Computed values

Within ωB97M-V//r²SCAN+rVV10, CF4 on the hydroxylated (0001) surface of hexagonal La2O3 carrying 10.0 OH groups per nm² (coverage 0.83 per nm², intact) (remark: not checked against measurements; one of several forms of this termination; the surface is metastable, as it has a lower form) is found to have an adsorption energy (negative if bound) of -0.27 eV.
C2H6 at the mono-H-terminated Si(111) surface, one H per topmost Si (coverage 0.87 per nm², intact) was studied in ωB97M-V//r²SCAN+rVV10 (remark: not checked against measurements), where its adsorption energy (negative if bound) equals -0.19 eV.